Calculated properties

crystal & case & theory & remark & result \\
\hline
single H atom on free-standing 1H-WSe₂ (monolayer), two Se vacancies, one per face, at the shortest possible distance & at the saddle point for passage through the sheet & r²SCAN+rVV10 & - & largest harmonic wavenumber from the guest-only partial Hessian (sheet frozen) 1934 cm⁻¹; 2nd highest guest harmonic frequency in the rigid-sheet approximation 1666 cm⁻¹; 3rd highest guest frequency from a partial Hessian with the sheet frozen, negative if imaginary -756 cm⁻¹ \\
a-InGaZnO (In:Ga:Zn = 4:1:1) & O atom (bonded to 1 In, 2 Ga and 1 Zn at 1.88 to 2.27 Å), defect-free, melt-quenched sample 7 & LAK on r²SCAN geometries & such values missed their lab check; a learned potential made the glass & ¹⁷O quadrupole coupling constant (C_Q) -3.00 MHz \\